Calculated properties

| Formula | Case | Functional | Mean internal parameter u |
|---|---|---|---|
| wurtzite GaN co-doped with Ca (8.33% of cation sites) and Zr (8.33% of cation sites) | (0001) film at 0% biaxial strain, one quasi-random Ga40Ca4Zr4N48 cell | r2SCAN+rVV10 | 0.3818 |